Simulation summary

r2SCAN-D4 run on CAN-type SiGeO4 with 12 CF2 bridges finished: stiffness under even strain = 40.0 GPa, density = 2.64 g/cm³
r2SCAN-D4 run on ZIF(Be) with F at ligand site 2 and H at sites 4 and 5 finished: stiffness under even strain = 10.2 GPa, largest sphere that fits = 9.78 Å
r2SCAN-D4 run on SiO2 (ATO framework) with 12 CF2 linkages finished: stiffness under even strain = 44.1 GPa, binding of H2O = 24.1 kJ/mol